compound; space group; theory; density [g/cm³]; energy above competing phases [meV/atom]
F3 Na1 Ti1; Fddd; r²SCAN+U; 3.00; 91